DFT results

Q: What does PBE+D3(BJ) give for a two-dimensional (2D) nanosheet of InS in #194 (2-layer)?
A: The energy of cleavage is 0.3 J m⁻².

Q: What does PBE+D3(BJ) give for a two-dimensional (2D) nanosheet of SnPtS₂Se₂ in #12 (2-layer)?
A: The energy of cleavage is 0.5 J m⁻².

Task: estimate the PET-OMAD-S+D3(BJ) (machine-learned potential) result for a sheet of PtS2 in P-3m1 (5 layers).
Answer: energy of cleavage 1.0 J m⁻²

Q: What does DFT-LDA give for a sheet of TiSnS2Se2 in Cm (1 layer) (remark: doubtful: it includes the strain energy of another functional's geometry)?
A: The energy of cleavage is 0.2 J m⁻².